Simulation summary

Zr3Au2Al7 (R-3m, #166) was studied in r²SCAN, where its ⟨ε2^inter⟩ (800–2500 nm) equals 42.
Within r²SCAN, nickel monophosphide (Cmc21, #36) is found to have a ⟨ε2^inter⟩ (800–2500 nm) of 43.
Within r²SCAN, Nb2Se (C2/m, #12) is found to have a ⟨ε2^inter⟩ (800–2500 nm) of 44.
Within r²SCAN, LaRhZn2 (Cmcm) is found to have a ⟨ε2^inter⟩ (800–2500 nm) of 30.
YZr2Ga4 (I4/mmm, #139) was studied in r²SCAN, where its ⟨ε2^inter⟩ (800–2500 nm) equals 28.
Pd2O3 (Cmmm) was studied in r²SCAN, where its ⟨ε2^inter⟩ (800–2500 nm) equals 14.
Within r²SCAN, Ti4WCo3 (P4/mmm, #123) is found to have a ⟨ε2^inter⟩ (800–2500 nm) of 34.
Within r²SCAN, Hf3AgN (Cmcm) is found to have a ⟨ε2^inter⟩ (800–2500 nm) of 25.
Within r²SCAN, ScIrPtIn (I-4m2, #119) is found to have a ⟨ε2^inter⟩ (800–2500 nm) of 18.
Y4GeSe3 (I4/mmm, #139) was studied in r²SCAN, where its ⟨ε2^inter⟩ (800–2500 nm) equals 5.4.
TiNiRuZn (Pmmm, #47) was studied in r²SCAN, where its ⟨ε2^inter⟩ (800–2500 nm) equals 34.
Within r²SCAN, CaLa2YRh (P4/mmm, #123) is found to have a ⟨ε2^inter⟩ (800–2500 nm) of 32.
Within r²SCAN, SrCa2AlO (P4/mmm, #123) is found to have a ⟨ε2^inter⟩ (800–2500 nm) of 4.2.
FeGa (R-3m) was studied in r²SCAN, where its ⟨ε2^inter⟩ (800–2500 nm) equals 44.
Within r²SCAN, HfZr2Cu3Al3 (Amm2) is found to have a ⟨ε2^inter⟩ (800–2500 nm) of 42.
Sc2Co3Si4 (Cmce) was studied in r²SCAN, where its ⟨ε2^inter⟩ (800–2500 nm) equals 34.